Simulation summary

When Ir(111) with adsorbed O₃ is calculated with rev-vdW-DF2 (remark: some starts fell apart, so it may be short-lived), the adsorption-induced change in zero-point energy is 0.01 eV, the net Bader charge of the adsorbate is -0.79 e, the change in work function due to adsorption of one adsorbate per 1.03 nm² is 0.16 eV and the highest-frequency harmonic mode of the adsorbate is 756 1/cm.
We ran optB88-vdW//rev-vdW-DF2 on an overlayer of Cl atoms on ε-TaN(101̄1) (N termination) (1.12 nm² of surface per periodic cell) (remark: not checked against measurements) and found that its mean formation energy per adsorbate at 0.9 per nm², against Cl₂(g) is -3.41 eV, its mean formation energy per adsorbate at 3.6 per nm², against Cl₂(g) is -3.41 eV, its mean formation energy per adsorbate at 5.4 per nm², against Cl₂(g) is -3.06 eV, its mean formation energy per adsorbate at 7.1 per nm², against Cl₂(g) is -2.85 eV, its mean formation energy per adsorbate at 8.0 per nm², against Cl₂(g) is -2.66 eV and its mean formation energy per adsorbate at 8.9 per nm², against Cl₂(g) is -2.51 eV.
We ran binary-encounter-Bethe (BEB) theory on Hartree-Fock orbitals with an ωB97M-V threshold on gaseous BH2(CO) (name: carbonyldihydridoboron) (remark: not checked against measurements) and found that its Maxwell-averaged electron ionisation rate coefficient ⟨σv⟩ at Te = 2 eV is 1.3e-16 m³/s, its Maxwell-averaged electron ionisation rate coefficient ⟨σv⟩ at Te = 3 eV is 9.2e-16 m³/s, its Maxwell-averaged electron ionisation rate coefficient ⟨σv⟩ at Te = 5 eV is 5.8e-15 m³/s and its Maxwell-averaged electron ionisation rate coefficient ⟨σv⟩ at Te = 10 eV is 3.2e-14 m³/s.
We ran B2GP-PLYP-D3(BJ)//ωB97X-D3(BJ) on the reaction AlF₂I(g) → AlF₂(g) + I(g) (remark: not checked against measurements) and found that its 0 K bond dissociation energy is 3.45 eV.
We ran DFT (r2SCAN) on an O atom (neighbours Ga at 1.86 Å (which has 5 O), Ga at 1.90 Å (4 O), In at 2.05 Å (5 O); 2.48 Å from the defect) at an O vacancy holding one H (charge +1; as H on metal; the missing O was bonded to 3 In and 1 Ga; nearest metals Ga at 1.7 Å, In at 2.3 Å, In at 2.6 Å, In at 2.7 Å and In at 3.3 Å) in a-InGaZnO (In:Ga:Zn = 3:1:1) (remark: not checked against measurements; a learned potential made the glass; without the cell's charged background, about 0.2 eV higher per unit of positive charge; with the core hole its sign may differ) and found that its O 1s XPS binding energy shift (initial-state approximation) referenced to the mean of all O sites in the defect-free film is -0.22 eV and its initial-state O 1s core-level binding energy shift relative to the same atom in the defect-free structure is -0.44 eV.
When SiN adsorbed on Ru/Si-terminated CsCl-type RuSi(110) is calculated with rev-vdW-DF2, the minimum adsorbate–surface N–Si distance is 1.74 Å, the minimum adsorbate–surface N–Ru distance is 2.17 Å, the minimum adsorbate–surface Si–Ru distance is 2.65 Å, the shortest Si-Si bond length at the adsorbate/surface interface is 2.84 Å and the N–Si bond length in the adsorbate is 1.72 Å.
When CHCHCCHC* decomposition to CHCCCHC* + H* on the Si termination of C49-TiSi₂(021) in the a < c < b cell setting is calculated with harmonic transition-state theory on rev-vdW-DF2 (remark: this method missed its lab check on barriers; the saddle has no imaginary mode on a rigid slab), the log10(k1/s⁻¹), forward step, T = 200 °C is -5.0, the log10(k1/s⁻¹), forward step, T = 300 °C is -1.7 and the log10(k1/s⁻¹), forward step, T = 400 °C is 0.7.
We ran DD-RSH-CAM on an As-on-Ba substitution in tetragonal barium titanium oxide (P4mm, no. 99) (remark: the perfect host is probably unstable at 0 K; the carriers may be the host's own; a charge may not be stable) and found that its E(+3/+2) - E_VBM is 0.92 eV and its E_CBM - E(+3/+2) is 3.44 eV.
When 4-atom palladium cluster on the (100) surface of copper (lowest-energy structure found, unreacted with the surface) is calculated with r2SCAN+rVV10 (remark: this method missed its lab check; a larger cell may hold a lower, longer shape), the energy per atom to break the cluster up completely into isolated adatoms on the surface is 0.24 eV, the E_(N−1) + E1 − EN (adsorbed clusters and isolated adatom) is 0.39 eV, the average binding energy per atom of the supported cluster, free-atom reference (positive = bound) is 4.23 eV and the E_2 + E_2 − EN (adsorbed clusters, N the total number of atoms) is 0.48 eV.
We ran PBEsol + Landauer transport on interstitial C at the Σ3 (112)[1-10] symmetric tilt grain boundary in CsCl-type RuAl (2.29 solute atoms per nm²) (remark: the same calculation in r2SCAN missed its lab check on pure metals' clean boundaries) and found that its solute-induced increase in specific grain boundary resistance is 0.197 fΩ m², its resistance–area product (RA) is 0.819 fΩ m², its average probability of electron reflection is 52.8 % and its Landauer conductance per unit cross-sectional area is 0.6446 ×10¹⁵ S/m².
When the ligand transfer F* + NbCl5 → Cl* + NbFCl4, which hands Cl to a top Zn atom (originally bonded to 4 F and 1 O) on F-terminated wurtzite ZnO(101̄0) with 11.9 F/nm² (simulation cell with a 1.34 nm² cross-section parallel to the surface) is calculated with HSE06-D3(BJ)//r2SCAN+rVV10 (remark: not checked against measurements; a ligand has nearly transferred in the adsorbed state; the surface is metastable, as it has a lower form), the E_ads before reaction (negative = bound) is -1.67 eV.
When MoF6 adsorbed on a full inhibitor layer of bis(dimethylamino)dimethylsilane (bound by SiMe2(NMe2)2 → SiC4H12N* + C2H6N*; 1.3 per nm²), less one molecule per cell, on clean tungsten (110) surface (cell footprint 1.48 nm²) is calculated with optB88-vdW//r2SCAN+rVV10 (remark: not checked against measurements), the adsorption energy for molecular (undissociated) adsorption, negative if favorable is -3.32 eV.
When In₂S₃ (monolayer, structure type α-In₂Se₃) (-4% in-plane biaxial strain, relaxed starting from a polar phase, metal coordination number 4 in the lower sublayer and 6 in the upper) is calculated with r2SCAN+rVV10 (remark: not checked against measurements; another form is lower than the polar one), the lattice constant is 3.715 Å, the separation of the two outermost atomic planes is 6.57 Å, the height of the middle anion above the metals' mean is 0.352 Å, the 2D polarization Pz (+z upward, normal to the layers) is -14.97 pC/m, the ΔV (vacuum above minus vacuum below) is -1.690 V and the mean in-plane 2D stress (positive if tensile) is -5.62 N/m.
We ran HSE06 + Boltzmann transport with a constant mean free path on Mg₂Ga₅ (I4/mmm, no. 139) (r2SCAN-relaxed structure) (remark: the same calculation in r2SCAN missed its lab check; a component's sign depends on the scattering that is assumed) and found that its 295 K ordinary Hall coeff. (low field, B along a, − for electrons, + for holes) is 4.51 ×10⁻¹⁰ m³/C, its low-field ordinary Hall coefficient RH at 295 K for B ∥ c is -0.368 ×10⁻¹⁰ m³/C and its orientationally averaged weak-field ordinary Hall coefficient at 295 K is 2.88 ×10⁻¹⁰ m³/C.
We ran DFT (r2SCAN) on an O atom (bonded to 2 In and 1 Zn; 3.71 Å from the defect) at interstitial H (charge -1; as H on metal; nearest metals Ga at 1.6 Å, Zn at 2.1 Å, Ga at 2.6 Å, Zn at 2.7 Å and Ga at 3.1 Å) in amorphous In-Ga-Zn oxide (In:Ga:Zn = 1:1:2) (remark: not checked against measurements; a learned potential made the glass; usually not the lowest form at this charge; without the cell's charged background, about 0.2 eV higher per unit of positive charge; with the core hole its sign may differ) and found that its O 1s XPS binding energy shift (initial-state approximation) referenced to the mean of all O sites in the defect-free film is -0.58 eV and its initial-state O 1s core-level binding energy shift relative to the same atom in the defect-free structure is -0.09 eV.
When a pair made of a B-on-Si substitution and a F-on-O substitution in alpha-quartz silicon dioxide (charge 0, C1 symmetry, atom: the defect's F, with 1 Si as neighbours) is calculated with DFT (r2SCAN), the single-atom spring constant k_max along the stiffest direction with all other atoms clamped is 35.6 eV/Å², the on-site IFC (intermediate axis, other atoms fixed) is 4.18 eV/Å² and the on-site force constant along the softest direction (all other atoms fixed) is 3.37 eV/Å².
When a C atom (bonded to 3 H and Si; one of 3 alike) of gaseous chlorotrimethylsilane (SiMe3Cl) (molecule in isolation) is calculated with RPBE ΔSCF on r2SCAN+rVV10 geometries, the C 1s core-electron binding energy (CEBE) relative to vacuum after calibration to a single measured line is 290.11 eV and the C 1s core-level shift with respect to C bound to 4 H atoms in gaseous CH₄ is -0.73 eV.
When an O atom (neighbours Zn at 1.95 Å (which has 4 O), Zn at 1.97 Å (4 O), In at 2.10 Å (6 O), In at 2.38 Å (6 O); 2.36 Å from the defect) at interstitial H (charge 0; as H on metal; nearest metals Zn at 1.7 Å, Zn at 1.8 Å, In at 3.0 Å, In at 3.1 Å and Zn at 3.2 Å) in a-InZnO (In:Zn = 1:1) is calculated with DFT (r2SCAN) (remark: a learned potential made the glass; the structure isn't a minimum in HSE06; this form is never the stable one in HSE06), the isotropic component of the ¹⁷O hyperfine tensor is -36.0 MHz, the smallest-magnitude principal component of the oxygen-17 hyperfine interaction is -13.0 MHz, the intermediate-magnitude principal value of the ¹⁷O hyperfine tensor is -13.1 MHz and the oxygen-17 principal hyperfine parameter A of largest magnitude is -81.9 MHz.
We ran hybrid DFT (HSE06) on oxygen vacancy in 4:1:1 amorphous In-Ga-Zn oxide (In:Ga:Zn cation ratio) (174-atom model no. 7, EF = E_CBM, chemical potential from ½O₂) (remark: a learned potential made the glass; not checked against measurements) and found that its E_form,min + E_mig (long-range), charge +2 is 3.06 eV.
When antipolar orthorhombic (Pbca) ZrO2 (clamped to the polar phase's (111) plane at +3% biaxial strain, in its own lowest orientation) is calculated with DFT (r2SCAN) (remark: not checked against measurements), the shortest edge length of the pseudo-cubic unit cell is 5.122 Å, the second-longest pseudocubic lattice parameter is 5.154 Å and the longest pseudocubic lattice parameter is 5.339 Å.
When the gas-phase dissociation Mg(NH2)(OiPr) → Mg(OiPr) + NH2 is calculated with PBE0-D3(BJ)//ωB97X-D3(BJ) (remark: not checked against measurements), the 0 K bond dissociation energy is 3.32 eV.
We ran collision-limit rate theory on ωB97M-V//ωB97X-D3(BJ) on the protolytic elimination of HBr from ScBr₃ + N₂H₄ to form Sc(NH₂NH)Br₂ in the gas phase (remark: this method missed its lab check on rates; no saddle was found, and the real rate may be far lower; the pair may be trapped as a complex; a second search found a slower path, over a saddle) and found that its upper bound on log10(reaction probability per collision) at 100 °C (high-pressure limit) is -2.6, its upper bound on log10(reaction probability per collision) at 200 °C (high-pressure limit) is -2.1, its upper bound on log10(reaction probability per collision) at 300 °C (high-pressure limit) is -1.8 and its upper bound on log10(reaction probability per collision) at 400 °C (high-pressure limit) is -1.5.
We ran DFT (r2SCAN) on an O atom (bonded to 1 In and 3 Zn; 2.69 Å from the defect) at an O vacancy holding two H (charge +2; as one H on metal and a hydroxyl; the missing O was bonded to 1 In, 1 Ga and 2 Zn; nearest metals Ga at 1.8 Å, In at 2.1 Å, Zn at 2.4 Å, Zn at 2.5 Å and In at 3.5 Å) in InGaZnO₄ (amorphous, quench rate = 270 K/ps) (remark: such values missed their lab check; a learned potential made the glass) and found that its ¹⁷O quadrupole coupling constant (C_Q) is 1.52 MHz and its asymmetry ηQ of the quadrupole coupling tensor is 0.57.
We ran transition-state theory on ωB97M(2)//ωB97M-V with Lindemann falloff on the gas-phase reaction Si2H6 → SiH4 + SiH2 (remark: the same calculation in ωB97M-V missed its lab check on main-group rates; the saddle lies below the separated products) and found that its log10 of an upper bound on the rate constant in s⁻¹ at 300 °C, in 100 Pa of N₂ is -4.1.